compound & system & functional & remark & result \\
\hline
TiO₂:Al (rutile, 2 Al_Ti + 1 V_O in 16 f.u.) & lowest arrangement found, (101) film clamped to the lattice of IrO2, space group Cm, the ideal rutile cell's axes & PBEsol on r2SCAN+rVV10 geometries & not checked against measurements; the rutile cell can't hold a distortion that may lower it; functionals give different space groups; for one orientation of the dopants & mean Z*aa(Al) 3.96 e; average Born dynamical charge of Al along b 3.87 e; mean Z*cc(Al) 3.46 e; mean Z*aa(Ti) 5.65 e; average Born dynamical charge of Ti along b 5.41 e; mean Z*cc(Ti) 7.11 e \\
SrTiO₃ perovskite (1 Al replacing Ti, 1 H interstitial, 4-f.u. cell) & lowest-energy config. found, stress = 0, SG P1, pseudocubic a ≤ b ≤ c & PBEsol on r2SCAN+rVV10 geometries & not checked against measurements & mean Z*aa(Al) 3.99 e; average Born dynamical charge of Al along b 4.06 e; mean Z*cc(Al) 3.55 e; mean Z*aa(O) -2.79 e; average Born dynamical charge of O along b -2.84 e; mean Z*cc(O) -2.72 e \\
(Al + Sb)-doped rutile TiO₂ (16-f.u. cell, Ti sites substituted with 1 Al and 1 Sb) & lowest arrangement found, stress-free, space group Fmm2, the ideal rutile cell's axes a ≤ b & PBEsol on r2SCAN+rVV10 geometries & not checked against measurements & mean Z*aa(Al) 3.77 e; average Born dynamical charge of Al along b 3.77 e; mean Z*cc(Al) 3.74 e; mean Z*aa(O) -2.94 e; average Born dynamical charge of O along b -2.94 e; mean Z*cc(O) -3.55 e \\
anatase TiO₂ supercell of 8 formula units with 2 Ti replaced by Al and 1 O vacancy & stress-free P1̄ cell, most stable atomic arrangement found, axes from the ideal anatase unit cell (a ≤ b) & PBEsol on r2SCAN+rVV10 geometries & not checked against measurements; the anatase cell is partly reconstructed; a lower form of the anatase cell exists & mean Z*aa(Al) 3.39 e; average Born dynamical charge of Al along b 2.79 e; mean Z*cc(Al) 3.63 e; mean Z*aa(Ti) 5.12 e; average Born dynamical charge of Ti along b 5.16 e; mean Z*cc(Ti) 4.95 e \\